Computed values

Within r2SCAN+U, OsFeSr2O6 (space group Fm-3m, #225) (remark: has imaginary modes; without LO-TO splitting) is found to have a highest optical phonon frequency at Γ of 815 1/cm. Within r²SCAN, Gd3AlO (space group Pm-3m) (remark: without LO-TO splitting) is found to have a highest optical phonon frequency at Γ of 396 1/cm. Within r2SCAN+U, SrCrTiP3O12 (space group R3c, #161) (remark: has imaginary modes; without LO-TO splitting) is found to have a highest optical phonon frequency at Γ of 1229 1/cm. Within r²SCAN, CuWO4 (space group P-1) (remark: without LO-TO splitting) is found to have a highest optical phonon frequency at Γ of 972 1/cm. beta-CaB2H8 (space group P4_2/m, #84) was studied in r²SCAN (remark: without LO-TO splitting), where its highest optical phonon frequency at Γ equals 2489 1/cm. rhombohedral CoZrF6 (space group R-3) was studied in r2SCAN+U (remark: without LO-TO splitting), where its highest optical phonon frequency at Γ equals 640 1/cm. Sb4O5Cl2 (space group P2_1/c, #14) was studied in r2SCAN+rVV10 (remark: without LO-TO splitting), where its highest optical phonon frequency at Γ equals 850 1/cm. Within r²SCAN, La2O6S (space group C2/c, #15) (remark: without LO-TO splitting) is found to have a highest optical phonon frequency at Γ of 1147 1/cm.